Q: What does DFT-HSE06 give for the Ni adatom at the S surface of suspended single-layer Janus 2H-WSSe (remark: not checked against measurements)?
A: The binding energy of the free neutral atom to the sheet (positive if bound) is 1.73 eV.

Task: estimate the rev-vdW-DF2 result for Ni_ad on free-standing 1L 2H-WS₂ at ε_biax = −2% (remark: not checked against measurements).
Answer: binding energy of the free neutral atom to the sheet (positive if bound) 3.10 eV

Task: estimate the DFT-HSE06 result for free-standing GaS monolayer with an In adatom (remark: not checked against measurements).
Answer: binding energy of the free neutral atom to the sheet (positive if bound) 0.52 eV

Task: estimate the DFT-HSE06 result for Mg adatom on free-standing monolayer 2H-MoSe₂ (remark: not checked against measurements).
Answer: binding energy of the free neutral atom to the sheet (positive if bound) 0.14 eV